calcium and tungsten co-doped tetragonal-phase HfO₂ (P42/nmc), at 6.25% and 6.25% of cation sites, respectively, stress-free, one quasi-random Hf28Ca2W2O64 cell by DFT (LDA) (remark: the same calculation in r2SCAN+rVV10 missed its lab check; the tetragonal cell is distorted, and is tetragonal only on average) → energy referenced to the polar Pca21 structure 19.9 meV per formula unit